First-principles data

## NiS2 (Pnnm), (100) surface, 9.0 Å film
PBEsol+DMFT results
long-time d-shell moment in the paramagnet (maximum over sites): 0.346 μB
maximum short-time (τ = 0) d-shell moment: 1.108 μB
quasiparticle mass enhancement: 1.688

## ordered InSe<sub>0.75</sub>S<sub>0.25</sub> (R3m), point defect Sn<sub>In</sub> (site 1 of 4), 1/16 substitution
r2SCAN+rVV10 results
remark: doubtful: it includes the strain energy of another functional's geometry
energy of substitution: 1.50 eV